compound	space group	case	theory	remark	result
hydroxylated monoclinic HfO2(-111), with 2.3 terminal OH and 2.3 bridging OH per nm²	-	band of the wag of CH2 bonded to C and Ga (mixed with the rock of CH3 bonded to C; 2 modes per cell) at the reacting site after the step O-H* + GaEt3 → O-GaEt2* + C2H6, 1.3 nm² cell	r2SCAN+rVV10	such values missed their lab check in r2SCAN+rVV10; the product may have lower forms	harmonic wavenumber (intensity-weighted mean) 1217 cm-1; harmonic wavenumber with D in place of H 1008 cm-1
β-Si3N4(0001) with 6.0 NH2/nm² and 6.0 NH/nm²	-	band of the symmetric N-H stretch of NH2 bonded to Si (one mode per cell) at the reacting site after the step N-HfCl(NH2)2* + NH3 → N-Hf(NH2)3* + HCl (earlier: HfCl4 binds at N-H and loses Cl as HCl, then NH3 replaces the grafted group's Cl with NH2, releasing HCl (twice)), supercell cross-section 1.5 nm²	r2SCAN+rVV10	such values missed their lab check in r2SCAN+rVV10; the product may have lower forms	harmonic wavenumber 3472 cm-1; anharmonic wavenumber (Morse estimate) 3312 cm-1; harmonic wavenumber with D in place of H 2513 cm-1
Ge	-	complex formed by substitutional S and a H interstitial defect, at the measured lattice, charge +1, C3v symmetry, local vibrational mode: the 2nd highest of 3, a bend or wag of H across its bond to Ge, 2-fold degenerate	r2SCAN	the cell may be too small	harmonic wavenumber 541 cm-1; harmonic wavenumber (64-site cell, one k-point) 537 cm-1; harmonic wavenumber (D in place of the defect's H) 390 cm-1
(10-10) surface of GaN with one NH2 group bonded to each outermost gallium and one hydrogen atom to each outermost nitrogen	-	band of the symmetric N-H stretch of weakly hydrogen-bonded NH2 bonded to Ga (2 modes per cell) at the reacting site before the step N-H* + SiMe3(NMe2) → N-SiMe3* + HNMe2, supercell cross-section 1.0 nm²	PBEsol	-	harmonic wavenumber (intensity-weighted mean) 3274 cm-1
α-cristobalite SiO2(101) with 4.9 single silanols per nm²	-	band of the torsion of OH bonded to Si (mixed with the bend of OH bonded to In; one mode per cell) at the reacting site before the step In-O-H* + HfCl4 → In-O-HfCl3* + HCl (earlier: InMe3 binds at O-H and loses Me as CH4, then H2O replaces the grafted group's Me with OH, releasing CH4 (twice)), 1.6 nm² cell	PBEsol	such values missed their lab check in r2SCAN+rVV10; less sure, as it couples to atoms that were held	harmonic wavenumber 770 cm-1
beta-Ga2O3	C2/m	complex formed by a Si substitutional on Ga and a Zn substitutional on Ga, charge 0, at a 4-fold site of Ga, C1 symmetry, local vibrational mode: the 2nd highest of 4, mainly a stretch of O-Si	RPBE at r2SCAN's lattice	its lab check passed, but had no case like this	harmonic wavenumber 865 cm-1
hydroxylated α-Al2O3(0001), with 15.3 bridging OH per nm²	-	band of the bend of OH bonded to two Al (the 3rd highest in wavenumber of 3 such; one mode per cell) at the reacting site before the step O-H* + Si(nPr)Cl3 → O-Si(nPr)Cl2* + HCl, 1.4 nm² cell	rev-vdW-DF2	such values missed their lab check in r2SCAN+rVV10; less sure, as it couples to atoms that were held	harmonic wavenumber 747 cm-1
a-InGaZnO4 terminated by OH at an areal density of 6.9 nm⁻²	-	band of the symmetric C-H stretch of CH3 bonded to C (2 modes per cell) at the reacting site before the step O-AlMe(OiPr)* + H2O → O-Al(OH)(OiPr)* + CH4 (earlier: AlMe2(OiPr) monomer binds at O-H and loses Me as CH4), supercell cross-section 1.2 nm²	r2SCAN+rVV10	such values missed their lab check in r2SCAN+rVV10; one small patch, and a learned potential made the glass	harmonic wavenumber (intensity-weighted mean) 3005 cm-1; anharmonic wavenumber (Morse estimate) 2878 cm-1; harmonic wavenumber with D in place of H 2160 cm-1
bare Al(111)	-	band of the antisymmetric deformation of CH3 bonded to N (4 modes per cell) at the reacting site before the step SiMe3* → SiMe2* + Me* (earlier: SiMe3(NMe2) dissociates at its bond to NMe2), 1.1 nm² cell	rev-vdW-DF2	such values missed their lab check in r2SCAN+rVV10	harmonic wavenumber (intensity-weighted mean) 1435 cm-1
H–Si(100)(2×1) with one Si–H bond per dimer atom	-	band of the O-C stretch of CH3 bonded to O (mixed with the Si-O stretch of O bonded to C and Si; 2 modes per cell) at the reacting site after the step Si-H* + SiPh(OMe)3 → Si-SiPh(OMe)2* + MeOH, supercell cross-section 1.2 nm²	rev-vdW-DF2	the product may have lower forms	harmonic wavenumber (intensity-weighted mean) 1058 cm-1
H2S-covered zinc-blende ZnS(110) (one molecule per topmost Zn, degree of dissociation into SH and H equal to 1/3)	-	band of the free S-H stretch of hydrogen-bonded SH2 bonded to Zn (mixed with the S-H stretch of SH bonded to Zn; one mode per cell), supercell cross-section 1.2 nm²	r2SCAN+rVV10	-	harmonic wavenumber 2644 cm-1; harmonic wavenumber with D in place of H 1898 cm-1
ordered Hf0.5Zr0.5O2	Pc	complex formed by a N substitutional on O and a Sr substitutional on Hf, polar orthorhombic phase, Hf and Zr in alternate (001) planes, charge -1, at a 4-fold site of O, C1 symmetry, local vibrational mode: the only one, mainly a stretch of O-N	PBEsol at r2SCAN's lattice	its lab check passed, but had no case like this; may lie within the host's longitudinal optical band	harmonic wavenumber 819 cm-1